DFT results

At the HSE12s level, the Pd3Pt4Sb(1 0 0) surface [#139] (film thickness 6.0 Å) shows a calculated VBM–CBM gap of 0.0 eV.
According to MACE-MPA-0 (machine-learned potential), BeMn5Te6 [#8] (remark: not the ground state) has a shear sound speed (polycrystalline) of 1.825 km s⁻¹ and a Debye temperature (elastic) of 193.8 K.
According to r²SCAN, Al2As5GaIn2 [#12] has an average bond length from In to its 6 closest atoms of 2.821 Å and an average bond length from Ga to its 6 closest atoms of 2.718 Å.
At the r²SCAN level, the ruthenium monoboride(1 0 0) surface [#71] (film thickness 4.3 Å) shows a N(E) within ~0.2 eV of E_F of 0.584 states/eV per atom.